First-principles data

Crystal	Symmetry	Case	Functional	Cell volume per atom [Å³/atom]
ReMoSe₃Te	P3m1	at 1.5 GPa	rev-vdW-DF2	21.0
WTiN	P31m	+1.2% biaxial strain in the (0001) plane	PBE	12.4